Crystal & Space group & Case & Method & Result \\
\hline
Hf2AuAl & I4/mmm & - & r2SCAN & electronic density of states near the Fermi level (within about 0.2 eV) 0.809 states/eV per atom; average electron speed at the Fermi level 4.429 10⁵ m/s \\
hexagonal Pd₂Ge & - & - & r2SCAN & electronic density of states near the Fermi level (within about 0.2 eV) 0.216 states/eV per atom \\
HfZrZn₂Ga₄ & I4/mmm & +1% biaxial strain in the (110) plane & LAK & electronic density of states near the Fermi level (within about 0.2 eV) 0.226 states/eV per atom \\
TaSe₂ & R-3m & -0.8% biaxial strain in the (0001) plane & LDA & electronic density of states near the Fermi level (within about 0.2 eV) 0.546 states/eV per atom; average electron speed at the Fermi level 4.930 10⁵ m/s \\